Computed values

r2SCAN predicts that K₂Na₂IrO₄ (10-2) (space group P2₁/c) (terminated by K over Na, from the bulk band edges) has an electron affinity of 1.4 eV.

r2SCAN gives a chemically disordered alloy of Cu₂Hg₀.₅Mn₀.₅SiSe₄ (space group Pmn2₁) a mean nearest neighbour distances (Hg–Se) of 2.68 Å and a mean nearest neighbour distances (Mn–Se) of 2.56 Å.

r2SCAN predicts that a neutral Ti vacancy in SrTiO₃ (space group Imma) (under titanium-rich conditions) has a change of net moment of 0.0 μB.

HSE06 predicts that the (11-1) surface of Cu2Ga2Te3S (space group C2) (ending in GaTe over Te, from the bulk band edges) has an ionization potential of 5.4 eV.

r2SCAN gives Nb2F5 (space group Im-3m) a formation energy of -3.0 eV/atom.

r2SCAN with HSE06 band edges predicts that F on S's site in CuScHfS4 (space group Imma) (site 8i at 0.24 0.25 0.01) (remark: further charges may be stable) has a transition level above valence band (+1/0) of 0.89 eV and a transition level below conduction band (+1/0) of 0.01 eV.

r2SCAN with HSE06 band edges gives an Al-on-Mg substitution in rocksaline MgMoN₂ (in the growth regime where the defect forms most readily) (remark: further charges may be stable) a formation energy with Fermi level in mid gap of 0.93 eV.

r2SCAN with HSE06 band edges predicts that H at an interstitial site in Sr₂RhSbO₆ (space group P2₁/c) (in the growth regime where the defect forms most readily) has a formation energy with Fermi level in mid gap of 1.06 eV.

r2SCAN+rVV10 with HSE06 band edges gives an O vacancy in Pd(NO₃)₂ (space group P2₁/c) (at (0.33, 0.19, 0.96) on a 4e lattice site) a transition level above valence band (0/-1) of 2.87 eV and a transition level below conduction band (0/-1) of 0.67 eV.

HSE06 predicts that a S vacancy in KLaSiS₄ (space group P2₁/m) (Wyck. 4f, x/a = 0.5, y/b = 0.0, z/c = 0.23) (remark: further charges may be stable; The perfect crystal gains by a distortion that a defect or a carrier set off in another calculation, so it is probably unstable at 0 K, and these numbers are for the undistorted form) has a transition level above valence band (+2/0) of 1.80 eV and a transition level below conduction band (+2/0) of 1.74 eV.

r2SCAN gives Ag₂FeF₆ (110) (space group C2/m) (terminated by Ag over 2 F) a work function of 6.3 eV.

r2SCAN gives SrPd₂As₂ (101) (space group I4/mmm) (terminated by half a layer of Sr over Pd) a tensile surface stress averaged over directions of 0.9 N/m.

r2SCAN gives a dilute Fe impurity in HfTiN₂ (space group P4/mmm) (remark: it replaces Ti) a heat of solution at saturation of 0.92 eV, a change of volume of 0.5 Å³ per solute atom and a solute moment of 3.1 μB.

r2SCAN+rVV10 gives BaAg₂GeSeS₃ (10-1) (space group P1) (terminated by half a layer of Ba over S, from the bulk band edges) an electron affinity of 2.2 eV.

r2SCAN gives YSc₅N₆ (111) (space group C2/m) (terminated by Sc₂N₂ over Sc₂N₂, from the bulk band edges) an electron affinity of 3.5 eV.

r2SCAN with HSE06 band edges predicts that a Ni-on-Be substitution in BeSiAsP (space group Cc) (in the growth regime where the defect forms most readily) has a formation energy with Fermi level at valence band top (charge +2) of 1.23 eV, a formation energy with Fermi level at valence band top (charge +1) of 0.82 eV, a formation energy with Fermi level at valence band top (charge 0) of 1.05 eV, a formation energy with Fermi level at valence band top (charge -1) of 2.16 eV and a formation energy with Fermi level at valence band top (charge -2) of 4.02 eV.

r2SCAN gives migration of the N_C–V_C pair in 3C-SiC (q = +1) (remark: this method missed its lab check) a migration barrier (in all three dimensions) of 4.05 eV.

r2SCAN gives Eu₂BiS₄ (001) (space group Pnma) (terminated by S over S and Eu) a work function of 5.5 eV.

RPA+ on r2SCAN's orbitals gives migration of the Be_La–V_La pair in hexagonal La₂O₃ (q = -4) (remark: The guest and the vacancy have formal charges of one sign, so they may repel, and be kept together only by the definition; this method missed its lab check) a migration barrier (within the (0 0 1) plane) of 1.09 eV.

r2SCAN+rVV10 predicts that the (011) surface of CsBi2Br7 (space group P-1) (ending in 2 Br over CsBr) has an empty surface states below conduction bottom of 0.13 eV and a tensile surface stress averaged over directions of 0.0 N/m.

r2SCAN predicts that the (011) surface of farringtonite Mg3(PO4)2 (space group P21/c) (ending in O over Mg, O, P and O) has a surface energy of 0.8 J/m2.

r2SCAN predicts that Ba₂SmNbO₆ (110) (space group Fm-3m) (terminated by 2 O over Ba₂SmNbO₂) (remark: 4f levels left out) has a filled surface states above valence top of 0.53 eV, an empty surface states below conduction bottom of 0.14 eV and a tensile surface stress averaged over directions of 0.2 N/m.

r2SCAN+rVV10 gives CuTaNbS4 (space group P3m1) a computed band gap with spin-orbit coupling of 0.00 eV.

r2SCAN+rVV10 with HSE06 band edges predicts that a N-on-O substitution in K₅AgO₂S (space group P4/mmm) has a transition level above valence band (+1/0) of 0.86 eV, a transition level below conduction band (+1/0) of 2.07 eV, a transition level above valence band (0/-1) of 2.32 eV and a transition level below conduction band (0/-1) of 0.62 eV.